Simulation summary

r²SCAN+rVV10+SOC gives PbSnSe2Te (R3m) an average DOS within approximately ±0.2 eV of the Fermi level of 0.314 states/eV per atom. r²SCAN+rVV10 predicts that the (010) surface plane of NbWGe2Si2 (Cm, monoclinic) (8.2 Å thick) has an average DOS within approximately ±0.2 eV of the Fermi level of 0.559 states/eV per atom. DFT-PBE gives a (010) film of HfTiSi2 (ca. 10 Å thick, in the ordered crystal's own setting) an average DOS within approximately ±0.2 eV of the Fermi level of 0.699 states/eV per atom. r²SCAN+rVV10 gives the (10-10) surface plane of SiC (P63/mmc, hexagonal) (9.9 Å thick) an average DOS within approximately ±0.2 eV of the Fermi level of 0.363 states/eV per atom. DFT-r2SCAN gives the (001) surface plane of AgCu (P4/nmm, tetragonal) (14.3 Å thick) an average DOS within approximately ±0.2 eV of the Fermi level of 0.292 states/eV per atom. DFT-PBEsol predicts that the (10-10) surface of TiCoSi (P-62m) (15.5 Å film) has an average DOS within approximately ±0.2 eV of the Fermi level of 0.895 states/eV per atom. r²SCAN+D3(BJ) predicts that a sheet of SbGaSe2Te (Cm, monoclinic) (layer count 2) has an average DOS within approximately ±0.2 eV of the Fermi level of 0.099 states/eV per atom. DFT-PBEsol gives the (0001) surface plane of PaPt3 (P63/mmc, hexagonal) (5.0 Å thick) an average DOS within approximately ±0.2 eV of the Fermi level of 0.567 states/eV per atom. DFT-PBEsol gives the (100) surface plane of RuNi7Si4 (C2/m, monoclinic) (5.1 Å thick) an average DOS within approximately ±0.2 eV of the Fermi level of 0.947 states/eV per atom. AM05 gives AlCu (C2/m, monoclinic) an average DOS within approximately ±0.2 eV of the Fermi level of 0.305 states/eV per atom and an average Fermi velocity of 9.622 10⁵ m/s. DFT-r2SCAN gives 1H-CaAlSi an average DOS within approximately ±0.2 eV of the Fermi level of 0.305 states/eV per atom and an average Fermi velocity of 7.098 10⁵ m/s. DFT (LDA) predicts that the (010) surface plane of ZrTi5N6 (C2/m, monoclinic) (9.2 Å thick) has an average DOS within approximately ±0.2 eV of the Fermi level of 0.376 states/eV per atom. DFT-PBE gives the (001) surface plane of rock-salt ZrN (Fm-3m, cubic) (9.1 Å thick) an average DOS within approximately ±0.2 eV of the Fermi level of 0.428 states/eV per atom. DFT (LDA) gives the (11-20) surface plane of MnFe3 (P-6m2, hexagonal) (6.1 Å thick) (remark: doubtful) an average DOS within approximately ±0.2 eV of the Fermi level of 2.021 states/eV per atom. DFT-PBE gives the (100) surface plane of Pd2GaSb (Pmn21, orthorhombic) (5.6 Å thick) an average DOS within approximately ±0.2 eV of the Fermi level of 0.558 states/eV per atom. DFT-PBE predicts that the (100) surface plane of CoNi2Si6 (I4/mmm, tetragonal) (3.8 Å thick) has an average DOS within approximately ±0.2 eV of the Fermi level of 0.505 states/eV per atom. DFT-r2SCAN predicts that the (110) surface plane of NiCu2Al (F-43m, cubic) (4.0 Å thick) has an average DOS within approximately ±0.2 eV of the Fermi level of 0.480 states/eV per atom. optB86b-vdW+U predicts that a sheet of SnCuO2 (P4mm, tetragonal) (layer count 2) (remark: doubtful: the k-mesh, or the interpolation on it, may be too coarse) has an average DOS within approximately ±0.2 eV of the Fermi level of 0.383 states/eV per atom. DFT-PBEsol predicts that TaMo (Cmmm) has an average DOS within approximately ±0.2 eV of the Fermi level of 0.670 states/eV per atom and an average Fermi velocity of 6.936 10⁵ m/s. DFT-PBEsol gives the (11-20) surface of RuCuAl4 (R-3m) (8.1 Å film) an average DOS within approximately ±0.2 eV of the Fermi level of 0.475 states/eV per atom. DFT-PBE predicts that Mo (Im-3m, cubic) has an average DOS within approximately ±0.2 eV of the Fermi level of 0.635 states/eV per atom and an average Fermi velocity of 7.806 10⁵ m/s. PBE+D3(BJ) gives a sheet of ZnSiCS (R3m, rhombohedral) (1 ML) an average DOS within approximately ±0.2 eV of the Fermi level of 0.274 states/eV per atom. DFT-PBEsol predicts that the (100) surface plane of Fe2Co (Fmmm, orthorhombic) (5.6 Å thick) has an average DOS within approximately ±0.2 eV of the Fermi level of 1.102 states/eV per atom, a degree of spin polarisation around E_F of -60.08 % and a highest spin magnetic moment among all atomic sites of 2.852 μB. DFT-PBE predicts that the (11-20) surface plane of Hf4Al2CN (P-3m1, trigonal) (4.8 Å thick) has an average DOS within approximately ±0.2 eV of the Fermi level of 0.648 states/eV per atom. DFT-PBE gives the (100) surface plane of PdAu (P4/nmm, tetragonal) (8.6 Å thick) an average DOS within approximately ±0.2 eV of the Fermi level of 0.999 states/eV per atom. PW91 predicts that the (100) surface plane of CaGa (Cmcm, orthorhombic) (7.9 Å thick) has an average DOS within approximately ±0.2 eV of the Fermi level of 0.580 states/eV per atom. DFT-PBEsol predicts that the (100) surface plane of orthorhombic Ni3Sn2 (3.5 Å thick) has an average DOS within approximately ±0.2 eV of the Fermi level of 0.769 states/eV per atom. DFT-PBEsol predicts that Ni2Cu3 (C2/m, monoclinic) has an average DOS within approximately ±0.2 eV of the Fermi level of 0.783 states/eV per atom. DFT-r2SCAN gives the (101) surface of CoSn2 (I4/mcm) (10.2 Å film) an average DOS within approximately ±0.2 eV of the Fermi level of 0.682 states/eV per atom. DFT-r2SCAN predicts that the (11-20) surface plane of CoRu (R-3m, rhombohedral) (9.0 Å thick) has an average DOS within approximately ±0.2 eV of the Fermi level of 1.141 states/eV per atom, a degree of spin polarisation around E_F of -13.60 % and a highest spin magnetic moment among all atomic sites of 1.903 μB. DFT-r2SCAN predicts that the (001) surface plane of NiAl2 (Immm, orthorhombic) (4.0 Å thick) has an average DOS within approximately ±0.2 eV of the Fermi level of 0.709 states/eV per atom. DFT-PBE predicts that Pt3Au (C2/c, monoclinic) has an average DOS within approximately ±0.2 eV of the Fermi level of 1.229 states/eV per atom.